DFT results

[r2SCAN ΔSCF] reduced-density amorphous InGaZnO4 (ρ = 4.75 g cm⁻³), O atom (of a hydroxyl; neighbours Zn at 1.90 Å (which has 4 O), In at 2.15 Å (5 O); H at 0.989 Å; 0.99 Å from the defect) at interstitial H (charge -1; as a hydroxyl; nearest metals Zn at 2.6 Å, In at 2.8 Å, In at 2.8 Å, Zn at 2.9 Å and Zn at 3.1 Å) (remark: a learned potential made the glass; it may ionize in a larger cell; metals trap two of the electrons, and in HSE06 such forms are almost never as stable as charge +1; without the cell's charged background, about 0.2 eV higher per unit of positive charge): O 1s binding energy relative to the average for oxygen in the defect-free film = 0.07 eV
[r2SCAN ΔSCF on r2SCAN+rVV10 geometries] α-cristobalite SiO2(101) with 4.9 single silanols per nm², O atom (in a molecule with no bond to the surface; bonded to H and C; accepting 2 H bonds from O, donating an H bond to O) of intact adsorbed BuOH, coverage 0.61 per nm² (remark: not checked against measurements): core-level O 1s binding-energy shift (relative to O bonded to H and C in gaseous BuOH) = 0.13 eV, initial-state part of the O 1s shift (relative to O bonded to H and C in gaseous BuOH) = 1.36 eV, final-state (screening) part of the O 1s shift (relative to O bonded to H and C in gaseous BuOH) = -1.23 eV